Simulation summary

| crystal | system | functional | result |
|---|---|---|---|
| [Ni(C₂H₄N₄)(OH)(H₂O)₄]+ in aqueous media | octahedral, triplet, ligand bound by 1 ring N, protonated at ring N; ligand, in any protonation state: 3-amino-1,2,4-triazole | B3LYP-D4/C-PCM with 12 explicit outer waters | Ni–N(ligand ring) bond length (mean) 2.077 angstrom; mean bond length ⟨Ni–OH⟩ 2.060 angstrom; Ni–water bond distance (avg.) 2.131 angstrom; number of solute–H···OH₂ hydrogen bonds to the outer waters 9; n_HB accepted from outer-shell waters 5 |
| aqueous-phase [Ni(C₂H₃N₃)(H₂O)₅]2+ | octahedral, triplet, ligand bound by 1 ring N, protonated at ring N; ligand, in any protonation state: 1,2,4-triazole | B3LYP-D4/C-PCM with 12 explicit outer waters | Ni–N(ligand ring) bond length (mean) 2.054 angstrom; Ni–water bond distance (avg.) 2.119 angstrom; number of solute–H···OH₂ hydrogen bonds to the outer waters 10; n_HB accepted from outer-shell waters 6 |
| aqueous-phase [Ni(C₂H₃N₃)₂(H₂O)₄]2+ | octahedral, triplet, ligand bound by 2 ring N, protonated at ring N ×2; ligand, in any protonation state: 1,2,4-triazole | B3LYP-D4/C-PCM with 12 explicit outer waters | Ni–N(ligand ring) bond length (mean) 2.065 angstrom; Ni–water bond distance (avg.) 2.126 angstrom; number of solute–H···OH₂ hydrogen bonds to the outer waters 9; n_HB accepted from outer-shell waters 3 |
| aqueous-phase [Ni(C₂H₄N₄)(H₂O)₅]2+ | octahedral, triplet, ligand bound by 1 ring N, protonated at ring N; ligand, in any protonation state: 3-amino-1,2,4-triazole | B3LYP-D4/C-PCM with 12 explicit outer waters | Ni–N(ligand ring) bond length (mean) 2.072 angstrom; Ni–water bond distance (avg.) 2.115 angstrom; number of solute–H···OH₂ hydrogen bonds to the outer waters 11; n_HB accepted from outer-shell waters 3 |
| aqueous-phase [Ni(C₃H₄N₂)₂(H₂O)₄]2+ | octahedral, triplet, ligand bound by 2 ring N, protonated at ring N ×2; ligand, in any protonation state: pyrazole | B3LYP-D4/C-PCM with 12 explicit outer waters | Ni–N(ligand ring) bond length (mean) 2.069 angstrom; Ni–water bond distance (avg.) 2.133 angstrom; number of solute–H···OH₂ hydrogen bonds to the outer waters 10; n_HB accepted from outer-shell waters 3 |